Formula  Space group  Functional  Result
Al₈BC₅  R3̄m  r2SCAN meta-GGA  stiffness matrix element C11 271 GPa; stiffness matrix element C12 148 GPa; stiffness matrix element C13 73.3 GPa; stiffness matrix element C33 307 GPa; stiffness matrix element C44 106 GPa; stiffness matrix element C14 1.6 GPa
ZrPd₄Pt₃  Immm  r2SCAN meta-GGA  stiffness matrix element C11 279 GPa; stiffness matrix element C12 166 GPa; stiffness matrix element C13 175 GPa; stiffness matrix element C22 275 GPa; stiffness matrix element C23 172 GPa; stiffness matrix element C33 270 GPa
CoPt  P4/nmm  r2SCAN meta-GGA  stiffness matrix element C11 393 GPa; stiffness matrix element C12 109 GPa; stiffness matrix element C13 212 GPa; stiffness matrix element C33 314 GPa; stiffness matrix element C44 115 GPa; stiffness matrix element C66 78.1 GPa
Ca2ZnAl7  P-4m2  r2SCAN meta-GGA  stiffness matrix element C11 91.3 GPa; stiffness matrix element C12 50.3 GPa; stiffness matrix element C13 32.7 GPa; stiffness matrix element C33 150 GPa; stiffness matrix element C44 36.8 GPa; stiffness matrix element C66 31.3 GPa